[DFT-PBEsol] trigonal Ni2Al3 [P-3m1, #164], O atoms dispersed at random in the lattice interstices, 6.0 per 100 lattice sites, begun near sites of Ni, with those atoms pushed between the sites instead (remark: not fully relaxed): minimum interatomic distance r_min for O-O pairs = 2.72 Å, d_min(O–Ni) = 2.96 Å, d_min(O–Al) = 1.71 Å, minimum interatomic distance r_min for Ni-Ni pairs = 2.60 Å, d_min(Ni–Al) = 2.32 Å, minimum interatomic distance r_min for Al-Al pairs = 2.62 Å